Crystal; Symmetry; System; Method; Quadrupole splitting (Au) [mm/s]
LaAu2Sn; No. 225; Au-197 Moessbauer spectrometry; r²SCAN; 0.00
MgAgAs-type ErAuSn; -; Au-197 Moessbauer spectrometry; r²SCAN; 0.00
HfAgAuIn; No. 216; Au-197 Moessbauer spectrometry; r²SCAN; 0.00
LaAuZn2; No. 216; Au-197 Moessbauer spectrometry; r²SCAN; 0.00
Ti3AuH3; No. 223; Au-197 Moessbauer spectrometry; r²SCAN; 0.00
ZrAu2Zn; Fm-3m; 197Au Mössbauer spectrum; r²SCAN; 0.00
Nb6AuIn; Pm-3; 197Au Mössbauer spectrum; r²SCAN; 0.00
AuGaGe; No. 216; Au-197 Moessbauer spectrometry; r²SCAN; 0.00
AgAuZnAl; No. 216; Au-197 Moessbauer spectrometry; r²SCAN; 0.00
Nb6RuAu; Pm-3; 197Au Mössbauer spectrum; r²SCAN; 0.00
CaLaAuSn; No. 216; Au-197 Moessbauer spectrometry; r²SCAN; 0.00
NbCo4Au; F-43m; 197Au Mössbauer spectrum; r²SCAN; 0.00
Mg3AuN; No. 221; Au-197 Moessbauer spectrometry; r²SCAN; 0.00
LaCuAuIn; No. 216; Au-197 Moessbauer spectrometry; r²SCAN; 0.00
ThAu2Hg; No. 225; Au-197 Moessbauer spectrometry; r²SCAN; 0.00
ScAgAuIn; No. 216; Au-197 Moessbauer spectrometry; r²SCAN; 0.00